[r2SCAN+rVV10] clean Si(001)-(2×1) with rebonded SB steps, reaction C2H2(g) → C2H2* (addition to dangling bonds; one C atom bonds to each site) at two neighbouring rebonded atoms at a step's foot (bare Si and bare Si), surface cell area 4.73 nm² (remark: a structure isn't fully relaxed; the steps were kept buckled, though a level form with spins is lower in some methods): length of the new C-Si bond in the product (shorter of two) = 1.91 Å, length of the new C-Si bond in the product (longer of two) = 1.92 Å